Calculated properties

| crystal | space group | system | measured | method | remark | calculated band-gap energy [eV] |
|---|---|---|---|---|---|---|
| wurtzite BeO | P63mc | +1.8% shear strain between [11-20] and [0001] | unstrained BeO (P63mc): band gap 10.6 eV | DD-RSH-CAM | - | 11.67 |
| AlAsSiS | P3m1 | - | - | rev-vdW-DF2 | - | 1.05 |
| C3Si7 | I-4m2 | - | - | DFT-HSE06 | - | 0.00 |
| Al2Ir | Pmmm | - | - | DFT-PBEsol | - | 0.00 |
| N2S3O | Cc | at 4 GPa | - | TASK | - | 2.36 |
| Au₄AgSn₃ | Pmm2 | [001] axis strained uniaxially by -2% | - | DFT-HSE06 | - | 0.00 |
| Sc₂Pt₂Ni₂ZnIn | P4̄m2 | - | - | HISS | - | 0.00 |
| Sb4SSe5 | C2/m | - | - | optB88-vdW | - | 0.00 |
| CuGaS₂ | P4̄m2 | cell parameters taken from CuGaSe₂ | unstrained CuGaS2 (I-42d): band gap 2.5 eV (77 K, direct, A transition, E parallel c, wavelength derivative reflectivity) | mBEEF | - | 0.23 |
| FePt₂In | P4/mmm | - | - | PBEsol+SOC | not the ground state | 0.00 |
| ZrVCo | Imma | - | - | DFT-PBEsol | - | 0.00 |
| Pd₂NiAl₃ | P4/mmm | - | - | HSE12s | - | 0.00 |
| ZrHfAg | P4/nmm | cell parameters taken from ZrTaAg | - | rev-vdW-DF2 | - | 0.00 |
| Ca₂MgSe₃ | Immm | - | - | RS-DDH | - | 3.55 |
| Zr₃S₂Se₄ | P3̄m1 | - | - | PBE0 | - | 1.68 |
| ordered Hf₀.₅Ti₀.₅O₂ | P2/c | cell parameters taken from HfZrO₄ | Hf0.5Ti0.5O2 (orthorhombic, Pbcn): optical gap 3.42 eV (film, annealed, indirect allowed transition, XPS Hf:Ti 0.38:0.62, optical absorption) | DFT-r2SCAN | - | 3.02 |
| pyrite-type MgSe₂ | - | - | - | SCAN | - | 2.12 |
| TaTiCN | Pmm2 | - | - | DFT-HSE06 | - | 0.00 |
| Cs2Na2HgSb2 | R-3m | - | - | LDA (VWN) | - | 0.58 |
| CaScPt₂Zn | I4̄m2 | - | - | HISS | - | 0.00 |
| SnO₂ | I4̄ | - | SnO2 (rutile, P42/mnm): band gap 3.6 eV (direct, low temperature) | GW (G0W0 from r²SCAN) | - | 4.82 |
| Mg₂SiO₄ | P3̄m1 | [11̄00] axis strained uniaxially by +2.4% | unstrained Mg2SiO4 (forsterite, Pnma): band gap 8.7 eV (300 K, normal-incidence specular reflectance) | DFT-HSE06 | - | 6.59 |
| ordered Ba₂Si₀.₅Ge₀.₅O₂Se₂ | Pm | - | - | vdW-DF2 | - | 1.76 |
| TiNiSn | P6₃/mmc | - | - | DFT-HSE06 | - | 0.00 |